- low-density amorphous InGaZnO4 (4.75 g/cm³), O atom (bonded to 2 In and 1 Ga; 3.20 Å from the defect) at an O vacancy holding one H (charge +1; as H on metal; the missing O was bonded to 3 In; nearest metals In at 2.0 Å, In at 2.2 Å, In at 2.3 Å, Ga at 3.2 Å and Zn at 3.6 Å): r2SCAN (remark: not checked against measurements; a learned potential made the glass; without the cell's charged background, about 0.2 eV higher per unit of positive charge; with the core hole its sign may differ) O 1s XPS binding energy shift (initial-state approximation) referenced to the mean of all O sites in the defect-free film -0.36 eV, initial-state O 1s core-level binding energy shift relative to the same atom in the defect-free structure 0.19 eV